wurtzite gallium mononitride, vacancy–Al defect pair (V_{Ga}–Al_{Ga}), charge 0, spin 3/2, about Cs symmetry, nucleus: Ga with 4 N at 1.92 to 1.96 Å, 1.92 Å from the atom with the most spin, mean of 2 alike, the higher in isotropic coupling's size of 2 such | HSE06 (remark: the isotropic part lacks core polarization) | ⁶⁹Ga A-tensor eigenvalue of least magnitude -30.9 MHz | intermediate-magnitude principal value of the ⁶⁹Ga hyperfine tensor -31.6 MHz | ⁶⁹Ga A-tensor eigenvalue of largest magnitude -32.4 MHz
beta-gallia (C2/m, no. 12), H–Fe defect pair (H_{i}–Fe_{Ga}), charge +1, spin 5/2, on the Ga site with 6 O at a mean 2.00 Å, about Cs symmetry, nucleus: Ga with 6 O at 1.93 to 2.08 Å, 3.06 Å from the atom with the most spin, mean of 2 alike | HSE06 (remark: the isotropic part lacks core polarization) | ⁶⁹Ga A-tensor eigenvalue of least magnitude 2.93 MHz | intermediate-magnitude principal value of the ⁶⁹Ga hyperfine tensor 3.21 MHz | ⁶⁹Ga A-tensor eigenvalue of largest magnitude 5.30 MHz